Calculated properties

* fluorinated (-111) face of monoclinic-phase HfO2 carrying 18.3 fluorine atoms per square nanometer, surface Hf atom (bonded to 3 O and 4 F, and to S of the adsorbate; 2.1 Å below the adsorbate-free surface's top heavy atom) beside intact adsorbed MeSH, adsorbate coverage of 0.76 per nm²: r2SCAN+rVV10 (remark: the surface is metastable, as it has a lower form; a bond of the surface opens) shortest Hf–O bond length 1.95 Å, Hf-O bond length (max) 2.28 Å, shortest Hf–F bond length 2.04 Å, Hf-F bond length (max) 2.37 Å, distance from surface Hf to the bonded S atom of the adsorbate 2.92 Å